First-principles data

With DFT (PBEsol), we obtain for interstitial F at the 1/2⟨111⟩ edge dislocation in cubic Ta [#229] (dislocation with b = 1/2⟨111⟩ lying along ⟨112⟩ in the (110) slip plane, defect–image distance 8.0 Å along the line) a d_NN(F) at the dislocation core of 2.14 Å, a Loewdin partial charge of the fluorine atom at the dislocation core of -0.34 e, a core-centre distance of the minimum-energy site of 2.1 Å and a Voronoi excess volume of its most favourable core site before segregation of 6.9 %.